HSE06 run on La1 O2 Y1 (No. 166) finished: calculated E_g = 0.0 eV
r²SCAN run on Ba3Ta2N5F2 (I4/mmm) finished: volume = 16 Å³ per atom
r²SCAN run on V7Al45 (C2/m) finished: average net Bader charge per V atom = -0.46 e, average net Bader charge per Al atom = 0.07 e
r²SCAN run on Cu1 Rh1 Sc2 (No. 51) finished: CIE 1976 lightness = 73, CIELAB a* (+ red, − green) = 5, b* (CIELAB color) = 16, CIELAB chroma = 17